Calculated properties

Within PET-OMat-S (machine-learned potential), CePt2Zn3 [P6/mmm] is found to have a shear modulus (Hill average) of 38.10 GPa, a Young's modulus (Hill average) of 102.0 GPa, an elastic constant C11 of 139.6 GPa, an elastic constant C12 of 70.96 GPa, an elastic constant C13 of 87.64 GPa and an elastic constant C33 of 190.7 GPa.
Within HSE06 hybrid DFT, Ba3P2O2S6 [P-3m1] is found to have a computed band gap of 3.15 eV.